compound, space group, method, calculated band gap [eV], experimental value
Cs2AgCu2F7, I4/mmm, HSE06 hybrid DFT, 2.90, -
Ca1 I1 O2 Sb1, P21/m, HSE06 hybrid DFT, 3.55, -
F6 Ni1 Sn1 Zn1, P312, HSE06 hybrid DFT, 4.78, -
2H-gallium monosulfide, -, GW (G₀W₀@r2SCAN), 2.76, band gap 2.5 eV
Cl1 Ga1 Hg1 Se1, P3m1, HSE06 hybrid DFT, 1.61, -
Hf7SiO16, P-1, HSE06 hybrid DFT, 6.14, -
Cu8 O23 Sr16, P-1, HSE06 hybrid DFT, 2.59, -
Fe1 Ge1 La1, P4/nmm, r2SCAN meta-GGA, 0.00, -
Au1 Pd1 Te3, P21/m, HSE06 hybrid DFT, 0.00, -
C12H18Fe3N4O18, P-1, HSE06 hybrid DFT, 1.55, -
Na2 Sr1 Te4 U1, I-4m2, HSE06 hybrid DFT, 1.50, -
Rb4 S5 Te2, Cm, r2SCAN+rVV10, 1.53, -
Cu3 Ni2 Sc1, P6/mmm, r2SCAN meta-GGA, 0.00, -
Tl5PuTe4, C2/m, HSE06 hybrid DFT, 0.63, -
Ag1 Br6 Cs1 Pt1, P312, HSE06 hybrid DFT, 2.14, -
monoclinic caesium hydrogen sulphate, -, HSE06 hybrid DFT, 7.44, -